The band of the bend of OH bonded to La (one mode per cell) at the reacting site after the step La-O-H* + HfCl4 → La-O-HfCl3* + HCl (earlier: LaCp3 binds at O-H and loses Cp as CpH, then H2O replaces the grafted group's Cp with OH, releasing CpH (twice)) on α-cristobalite SiO2(101) with 4.9 single silanols per nm² (1.6 nm² cell) was studied in rev-vdW-DF2 (remark: not checked against measurements; the product may have lower forms; less sure, as it couples to atoms that were held), where its infrared intensity (per cell, field normal to the surface) equals 0.0 km/mol.
The band of the Ru-C stretch of CH bonded to two C and Ru (2 modes per cell) at the reacting site after the step O-H* + Ru(EtCp)(dmpd) → O-Ru(EtCp)* + Hdmpd (dmpd = 2,4-dimethylpentadienyl) on hydroxylated m-HfO2(-111) with 2.3 terminal and 2.3 bridging OH groups per nm² (A_cell = 1.3 nm²) was studied in r2SCAN+rVV10 (remark: not checked against measurements; the product may have lower forms), where its infrared intensity (per cell, field normal to the surface) equals 3.7 km/mol.
The band of the skeletal bend at CH bonded to two C and Co (mixed with the antisymmetric Co-C stretch of CH bonded to two C and Co; 2 modes per cell) at the reacting site after the step CoCp(CO)2 → Co(C5H5)(CO)* + CO* on uncovered (110) face of molybdenum (A_cell = 1.1 nm²) was studied in r2SCAN+rVV10 (remark: not checked against measurements; the product may have lower forms), where its infrared intensity (per cell, field normal to the surface) equals 2.2 km/mol.
Within r2SCAN+rVV10, the band of the wag of GeH2 bonded to two Ge (mixed with the bend of SiH bonded to Ge and two Si; one mode per cell) at the reacting site after the step Ge2H6(g) → Ge2H5* + H* (at the two atoms of one dimer (bare Si and bare Ge)) on Si(001)-2×1 with adsorbed H on all spectator sites (A_cell = 2.4 nm²) (remark: not checked against measurements; the product may have lower forms) is found to have an infrared intensity (per cell, field normal to the surface) of 32 km/mol.
The band of the up-and-down vibration of H bonded to three Rh (one mode per cell) at the reacting site before the step Me* + H* → CH4 (earlier: CH4 dissociates at a bond to H) on uncovered (111) face of rhodium (A_cell = 1.0 nm²) was studied in r2SCAN+rVV10 (remark: not checked against measurements), where its infrared intensity (per cell, field normal to the surface) equals 0.1 km/mol.
Within GGA-PBEsol, the band of the O-H stretch of OH bonded to three Mg (9 modes per cell) at the reacting site before the step O-H* + Hf(NMe2)4 → O-Hf(NMe2)3* + HNMe2 on MgO(111) with a bridging OH density of 13.1 nm⁻² (A_cell = 0.9 nm²) (remark: not checked against measurements) is found to have an infrared intensity (per cell, field normal to the surface) of 20 km/mol.
The band of the symmetric Hf-N stretch of N bonded to two C and Hf (mixed with the rock of CH3 bonded to N; symmetric N-C stretch of CH3 bonded to N; one mode per cell) at the reacting site after the step O-H* + Hf(NMe2)4 → O-Hf(NMe2)3* + HNMe2 on Si0.5Ge0.5(100) with OH at each dimer's Si site and H at its Ge site, arranged on alternate sides of the dimer row (A_cell = 1.2 nm²) was studied in GGA-PBEsol (remark: not checked against measurements; one random arrangement of the alloy; the product may have lower forms; rough, from few k-points), where its infrared intensity (per cell, summed over both in-plane directions) equals 5.9 km/mol.
Within r2SCAN+rVV10, the band of the W-F stretch of F bonded to W (one mode per cell) at the reacting site after the step WF6 → WF5* + F* on Ru(0001), with a quarter layer of O in hcp hollows (2×2) (1.0 nm² cell) (remark: not checked against measurements; the product may have lower forms) is found to have an infrared intensity (per cell, field normal to the surface) of 25 km/mol.
The band of the antisymmetric Si-C stretch of CH3 bonded to Si (mixed with the rock of CH3 bonded to Si; 2 modes per cell) at the reacting site after the step O-H* + SiMe3(NMe2) → O-SiMe3* + HNMe2 on a-InGaZnO4 (6.9 OH/nm²) (A_cell = 1.2 nm²) was studied in r2SCAN+rVV10 (remark: not checked against measurements; one small patch, and a learned potential made the glass; the product may have lower forms), where its infrared intensity (per cell, field normal to the surface) equals 1.1 km/mol.
The band of the symmetric C-H stretch of CH3 bonded to Si (2 modes per cell) at the reacting site after the step SiMe3Cl → SiMe3* + Cl* on clean α-Al2O3(0001) surface (A_cell = 1.4 nm²) was studied in GGA-PBEsol (remark: not checked against measurements; other bonds also changed, which the equation doesn't show; the product may have lower forms; rough, from few k-points), where its infrared intensity (per cell, summed over both in-plane directions) equals 24 km/mol.
The band of the torsion of SH2 bonded to Zn (one mode per cell) at the reacting site after the step S-H* + MoO2Cl2 → S-MoO2Cl* + HCl on zinc-blende ZnS(110), with one H2S for each top Zn, a third of them split into SH and H (1.2 nm² cell) was studied in r2SCAN+rVV10 (remark: not checked against measurements; the product may have lower forms; less sure, as it couples to atoms that were held), where its infrared intensity (per cell, field normal to the surface) equals 2.3 km/mol.
The band of the Mo-O stretch of O bonded to Mo and W (mixed with the W-O stretch of O bonded to Mo and W; one mode per cell) at the reacting site after the step MoO2Cl2 → MoOCl2* + O* on bare W(110) (1.1 nm² cell) was studied in rev-vdW-DF2 (remark: not checked against measurements; the product may have lower forms), where its infrared intensity (per cell, field normal to the surface) equals 5.3 km/mol.
Within GGA-PBEsol, the band of the bend of CH bonded to two C and Ru (mixed with the wag of CH2 bonded to two C; the 3rd highest in wavenumber of 7 such; 2 modes per cell) at the reacting site after the step Ru(chd)(CO)3 → Ru(chd)(CO)2* + CO (chd = 1,3-cyclohexadiene) on NH2/NH-terminated β-Si3N4(0001) (6.0 NH2 nm⁻², 6.0 NH nm⁻²) (A_cell = 1.5 nm²) (remark: not checked against measurements; the product may have lower forms) is found to have an infrared intensity (per cell, field normal to the surface) of 0.1 km/mol.
The band of the symmetric N-C stretch of CH3 bonded to N (the higher in wavenumber of 2 such; 3 modes per cell) at the reacting site after the step Hf(NMe2)4 → Hf(NMe2)3* + NMe2* on adsorbate-free Ge(100) with tilted dimers in a p(2×2) arrangement (A_cell = 1.3 nm²) was studied in GGA-PBEsol (remark: not checked against measurements; another conformer than in r2SCAN+rVV10; the product may have lower forms; rough, from few k-points), where its infrared intensity (per cell, summed over both in-plane directions) equals 430 km/mol.
Within r2SCAN+rVV10, the band of the antisymmetric deformation of CH3 bonded to Pt (mixed with the antisymmetric deformation of CH3 bonded to C; antisymmetric deformation of CH3 bonded to Ir; 5 modes per cell) at the reacting site after the step Pt(MeCp)Me3 → Pt(MeCp)Me2* + Me* on uncovered (111) face of iridium (A_cell = 1.0 nm²) (remark: not checked against measurements; other bonds also changed, which the equation doesn't show; the product may have lower forms) is found to have an infrared intensity (per cell, field normal to the surface) of 1.5 km/mol.
The band of the antisymmetric deformation of CH3 bonded to Si (mixed with the antisymmetric deformation of CH3 bonded to N; 7 modes per cell) at the reacting site after the step SiMe3(NMe2) → SiMe3* + NMe2* on bare InP(110) (1.5 nm² cell) was studied in r2SCAN+rVV10 (remark: not checked against measurements; the product may have lower forms), where its infrared intensity (per cell, field normal to the surface) equals 5.2 km/mol.